DFT results

We ran AMSET without the carriers' screening of phonons (r2SCAN's bands fitted to HSE06's, with spin-orbit coupling) on GeTe (space group Pnma) and found that its electron mobility at 300 K (AMSET) is 328 cm2/V·s, its Seebeck coefficient calculated with AMSET at 300 K and an electron concentration of 10¹⁹ cm⁻³ is -248 uV/K, its AMSET electron mobility along the second-best axis at 300 K is 61 cm2/V·s, its electron POP scattering rate at 300 K (undoped crystal) is 17.0 per ps, its ratio of POP to total scattering rate for electrons in the pristine crystal at T = 300 K is 75 % and its n-type electrical conductivity from AMSET at a carrier density of 10¹⁹ cm⁻³ and T = 300 K is 325 S/cm.